First-principles data

LaPd12 (No. 139) by r²SCAN → net magnetic moment μ 0.00 μB per atom
KFePO4 (P21/c) by r2SCAN+U → net magnetic moment μ 0.00 μB per atom
Y5Zn2Bi (I4/mcm) by r2SCAN+rVV10 → net magnetic moment μ 0.00 μB per atom
LiAgGa2S4 (I-4) by HSE06 → net magnetic moment μ 0.00 μB per atom
Pr5AgSn3 (P63/mcm) by r2SCAN+rVV10 (remark: 4f moments left out) → net magnetic moment μ 0.21 μB per atom
AuGe15Se8Te8 (No. 1) by r²SCAN → net magnetic moment μ 0.00 μB per atom
Mg14CdSn (P-6m2) by r²SCAN → net magnetic moment μ 0.00 μB per atom
Co3P (I-4) by r²SCAN → net magnetic moment μ 0.94 μB per atom
CsAg3Se2 (C2/m) by r2SCAN+rVV10 → net magnetic moment μ 0.00 μB per atom
O48Pb16PdTi15 (No. 107) by r²SCAN → net magnetic moment μ 0.00 μB per atom
Ga2P4SiZn (No. 121) by r2SCAN+rVV10 → net magnetic moment μ 0.00 μB per atom
perovskite SrIrO3 (Pnma) by r²SCAN → net magnetic moment μ 0.20 μB per atom